{"formula": "a-In–Ga–Zn–O with cation ratio In:Ga:Zn = 5:1:3", "case": "In atom (bonded to 6 O at 2.15 to 2.20 Å), undefected host, quenched structure no. 5", "xc": "LAK on r2SCAN geometries", "remark": "such values missed their lab check, which had only other elements; a learned potential made the glass", "quadrupole coupling C_Q of ¹¹⁵In [MHz]": 96}
{"formula": "amorphous InGaZnO₄", "case": "In atom (bonded to 5 O; to 6 O without the defect; 2.57 Å from the defect) at an O vacancy holding one H (charge -1; as H on metal; the missing O was bonded to 2 In and 2 Zn; nearest metals Zn at 1.8 Å, Zn at 2.0 Å, In at 2.1 Å, In at 2.6 Å and Zn at 3.8 Å)", "xc": "HSE06 on r2SCAN geometries", "remark": "such values missed their lab check, which had only other elements; a learned potential made the glass; it may ionize in a larger cell; metals trap two of the electrons, and in HSE06 such forms are almost never as stable as charge +1", "quadrupole coupling C_Q of ¹¹⁵In [MHz]": 298}
{"formula": "amorphous InZnO_x (In/Zn = 1/5)", "case": "In atom (bonded to 5 O; 2.50 Å from the defect) at interstitial H (charge +1; as a hydroxyl; nearest metals In at 2.5 Å, Zn at 2.5 Å, Zn at 2.6 Å, Zn at 2.8 Å and Zn at 2.8 Å)", "xc": "r2SCAN", "remark": "such values missed their lab check, which had only other elements; a learned potential made the glass; includes a lasting rearrangement of the glass", "quadrupole coupling C_Q of ¹¹⁵In [MHz]": 237, "field-gradient asymmetry η": 0.55}
{"formula": "a-In–Ga–Zn–O with cation ratio In:Ga:Zn = 10:1:1", "case": "In atom (bonded to 5 O; to 6 O without the defect; 2.53 Å from the defect) at an O vacancy (charge +2; the missing O was bonded to 4 In; nearest metals In at 2.3 Å, In at 2.5 Å, In at 2.5 Å, In at 3.1 Å and In at 3.6 Å)", "xc": "LAK on r2SCAN geometries", "remark": "such values missed their lab check, which had only other elements; a learned potential made the glass; the sign means little, as η is near 1", "quadrupole coupling C_Q of ¹¹⁵In [MHz]": 201}
{"formula": "amorphous InGaO_x (In/Ga = 1/5)", "case": "In atom (bonded to 5 O; 3.80 Å from the defect) at interstitial H (charge -1; as H on metal; nearest metals In at 1.8 Å, Ga at 2.5 Å, Ga at 2.7 Å, Ga at 2.9 Å and Ga at 3.0 Å)", "xc": "HSE06 on r2SCAN geometries", "remark": "such values missed their lab check, which had only other elements; a learned potential made the glass; usually not the lowest form at this charge", "quadrupole coupling C_Q of ¹¹⁵In [MHz]": 314}
{"formula": "a-In–Ga–Zn–O with cation ratio In:Ga:Zn = 3:1:2", "case": "In atom (bonded to 5 O and 1 H; to 6 O without the defect; 2.08 Å from the defect) at an O vacancy holding two H (charge +2; as one H on metal and a hydroxyl; the missing O was bonded to 1 In and 2 Zn; nearest metals Zn at 1.9 Å, Zn at 2.0 Å, In at 2.1 Å, In at 3.3 Å and Ga at 3.4 Å)", "xc": "HSE06 on r2SCAN geometries", "remark": "such values missed their lab check, which had only other elements; a learned potential made the glass; the sign means little, as η is near 1", "quadrupole coupling C_Q of ¹¹⁵In [MHz]": -40}
{"formula": "a-In–Ga–Zn–O with cation ratio In:Ga:Zn = 1:3:2", "case": "In atom (bonded to 5 O and 1 H; to 5 O without the defect; 2.29 Å from the defect) at interstitial H (charge -1; as H on metal; nearest metals In at 1.8 Å, In at 2.3 Å, Ga at 2.4 Å, Ga at 2.7 Å and Ga at 3.1 Å)", "xc": "HSE06 on r2SCAN geometries", "remark": "such values missed their lab check, which had only other elements; a learned potential made the glass; usually not the lowest form at this charge; includes a lasting rearrangement of the glass", "quadrupole coupling C_Q of ¹¹⁵In [MHz]": 229}
{"formula": "amorphous InGaO_x (In/Ga = 3/1)", "case": "In atom (bonded to 6 O; to 5 O without the defect; 3.92 Å from the defect) at an O vacancy holding two H (charge +2; as one H on metal and a hydroxyl; the missing O was bonded to 4 In; nearest metals In at 2.2 Å, In at 2.2 Å, In at 2.2 Å, In at 2.7 Å and In at 3.8 Å)", "xc": "r2SCAN", "remark": "such values missed their lab check, which had only other elements; a learned potential made the glass; the sign means little, as η is near 1", "quadrupole coupling C_Q of ¹¹⁵In [MHz]": 299, "field-gradient asymmetry η": 1}